First-principles data

With PBEsol, we obtain for MgC2 (space group P42/mnm) a harmonic mean of the directional hole effective masses of 1.416 m0.

With BLYP, we obtain for PbCd3SeTe3 (space group R3m) an effective mass of electrons of 0.14 m0.

With vdW-DF, we obtain for SnHg₄S₂Te₃ (space group I4mm) an electronic density of states near the Fermi level (within about 0.2 eV) of 0.370 states/eV per atom.

With PET-OMAD-S (machine-learned potential), we obtain for Pt₂Zn₄AlSi (space group P-6m2) an atomic volume of 15 Å³ per atom.

With PBEsol, we obtain for Ta₂W₃C₂N₃ (space group Amm2) ((010) in-plane biaxial strain of -1.5%) (remark: doubtful: the differences between the cells may be largely numerical noise or rounding) an electronic density of states near the Fermi level (within about 0.2 eV) of 0.183 states/eV per atom.

Calculations on CoNi₃Si₄ (space group Pmc2₁) ((001) in-plane biaxial strain of -4.5%) with SevenNet-l3i5 (machine-learned potential) yield an atomic volume of 12 Å³ per atom.

Experiment gives LaCoO3 (phase not stated) a saturation moment per atom of 0.14 μB (epitaxial film under tensile strain). With HSE06, we obtain for LaCoO3 (space group Imma) a magnetic moment of 0.0 μB per atom.

With r2SCAN, we obtain for Hf₂TiNi₄Ge₄ (space group Immm) (uniaxial strain ∥ [010]: +0.8%) an atomic volume of 14 Å³ per atom.

Calculations on Ga4Al2N5Sb (space group Cm) with BLYP (remark: doubtful: it includes the strain energy of another functional's geometry) yield a heat of formation of -0.4 eV atom⁻¹.

With r2SCAN, we obtain for TaFeAgO6 (space group P312) an atomic volume of 11 Å³ per atom.

With r2SCAN+rVV10, we obtain for AuCd₂SnBi (space group P3m1) a heat of formation of 0.0 eV atom⁻¹.

Calculations on FeSbSe (space group P2₁/c) ((001) in-plane biaxial strain of -2.4%) with PET-OMat-S (machine-learned potential) yield an E_strain of 20.54 meV per atom and an average in-plane stress (tensile positive) of -7.781 GPa.

With HSE06, we obtain for Y₂Se₃ (diyttrium triselenide) (space group P-3m1) (+0.75% [1-100]/[0001] shear strain) a calculated direct band gap of 2.311 eV, a harmonic mean of the directional hole effective masses of 0.288 m0 and a median optical excitation energy of 5.218 eV.

With r2SCAN, we obtain for Sc₂FeCo₃ (space group R-3m) ((0001) in-plane biaxial strain of -1.6%) (remark: doubtful) an atomic volume of 14 Å³ per atom.

With PET-OMat-S (machine-learned potential), we obtain for Pb3Zn2Se2Te3 (space group Imm2) (remark: without LO-TO splitting) a highest phonon wavenumber at q = 0 (without LO–TO splitting) of 178 cm⁻¹.

With PBEsol, we obtain for Ta₇In (space group Cmmm) (at 6 GPa) an electronic density of states near the Fermi level (within about 0.2 eV) of 0.749 states/eV per atom.